Simulation summary

With PBE, we obtain for a (001) slab of β-MoB [Cmcm, orthorhombic] (thickness t = 4.6 Å) a workfunction of 4.3 eV.

Calculations on a (112̄0) slab of Li₄Ag₂InBi [R3m, rhombohedral] (thickness t = 7.0 Å) with PBEsol yield a specific surface energy of 0.7 J/m².

With PBE, we obtain for PtCuAl₄ [I422, tetragonal] a lattice parameter along the a axis of 6.135 Å and a lattice parameter c of 5.020 Å.

Calculations on ZnAl₂Se₄ [I4̄, tetragonal] with PBEsol yield a mean electronic dielectric constant ε_∞ of 6.595, a long-wavelength refractive index n_∞ averaged over polarisation directions of 2.568 and a n_e − n_o of 0.006.